Q: What does DFT (r2SCAN) give for H interstitial in an amorphous Ga-Zn mixed oxide (Ga:Zn = 1:1 by moles of metal) (remark: a learned potential made the glass; the activation energy is too high, to judge by measurements)?
A: The inter-sample standard deviation of the long-range activation barrier for migration from the deepest site, charge state +1 is 0.10 eV.

Task: estimate the HSE06 (relaxed in HSE06) result for interstitial H in amorphous In-Sn-Zn oxide (In:Sn:Zn = 3:1:2) (remark: a learned potential made the glass; the activation energy is too high, to judge by measurements on In-Ga-Zn oxides).
Answer: inter-sample standard deviation of the long-range activation barrier for migration from the deepest site, charge state +1 0.08 eV